Simulation summary

Si (silicon), H_i-Ag_Si, charge +1, spin 1/2, about C1 symmetry, nucleus: Si with 3 Si at 2.32 to 2.35 Å and 1 Ag at 2.52 Å, with the most spin; hybrid DFT (HSE06) (remark: the isotropic part lacks core polarization); principal ²⁹Si hyperfine value (smallest in size) -69.6 MHz; principal ²⁹Si hyperfine value (middle in size) -69.8 MHz; principal ²⁹Si hyperfine value (largest in size) -190 MHz